Calculated properties

compound & case & functional & remark & result \\
\hline
gas-phase reaction ZnH(iPr) → Zn + C3H8 & - & r²SCAN-D4//PBE0-D3(BJ) & not checked against measurements & reaction enthalpy at 298 K -38.8 kJ mol⁻¹ \\
vapor-phase ligand metathesis of WF$_{6}$ with Si$_{2}$H$_{6}$ giving WHF$_{5}$ and SiH$_{3}$SiH$_{2}$F & - & ωB97M-V//ωB97X-D3(BJ) & not checked against measurements & enthalpy of reaction at 298 K 52.5 kJ mol⁻¹; ΔG of reaction at 100 °C and 1 bar 33.0 kJ mol⁻¹; ΔG of reaction at 200 °C and 1 bar 28.5 kJ mol⁻¹; ΔG of reaction at 300 °C and 1 bar 24.2 kJ mol⁻¹; ΔG of reaction at 400 °C and 1 bar 19.9 kJ mol⁻¹ \\
gas-phase reaction GaCl2(NiPr2) → GaHCl2 + iPrN=CMe2 & - & ωB97M(2)//PBE0-D3(BJ) & not checked against measurements & reaction enthalpy at 298 K 110.6 kJ mol⁻¹ \\
gas-phase reaction Mn(iPr-amd)2 + HF → MnF(iPr-amd) + HiPr-amd & iPr-amd: N,N'-diisopropylacetamidinato & r²SCAN-D4//PBE0-D3(BJ) & not checked against measurements & reaction enthalpy at 298 K -5.4 kJ mol⁻¹ \\
vapor-phase CH$_{3}$OH addition to VOCl$_{3}$ producing V(CH$_{3}$O)(OH)Cl$_{3}$ & - & PW6B95-D3(BJ)//ωB97X-D3(BJ) & not checked against measurements & enthalpy of reaction at 298 K 39.3 kJ mol⁻¹ \\
gas-phase reaction Al(dmap)(CH3)2 → Al(CH3N(CH2)CH2CH(CH3)O)(CH3) + CH4 & dmap: 1-dimethylamino-2-propoxide & rev-vdW-DF2//PBE0-D3(BJ) & not checked against measurements & reaction enthalpy at 298 K 91.1 kJ mol⁻¹ \\
gas-phase reaction In(iPr-fmd)3 + HF → InF(iPr-fmd)2 + HiPr-fmd & iPr-fmd: N,N'-diisopropylformamidinato & ωB97M(2)//PBE0-D3(BJ) & not checked against measurements & reaction enthalpy at 298 K 9.8 kJ mol⁻¹ \\
vapor-phase ligand metathesis of MoOF$_{4}$ with SiH$_{2}$Cl$_{2}$ giving MoOClF$_{3}$ and SiH$_{2}$ClF & - & PW6B95-D3(BJ)//ωB97X-D3(BJ) & not checked against measurements & enthalpy of reaction at 298 K -28.9 kJ mol⁻¹ \\